Compound & Case & Method & Remark & Lower limit of the transition-state imaginary frequency [cm-1] \\
\hline
amorphous SiO2 with 4.1 OH groups per square nanometer & reaction O-H* + O-PCl2* → (O)2PCl* + HCl (later ligand exchange; following O-H* + PCl3 → O-PCl2* + HCl; the grafted P is bonded to one O of the surface), 1.45 nm² cell & r²SCAN+rVV10 & one patch of a glass that a learned potential made & 79 \\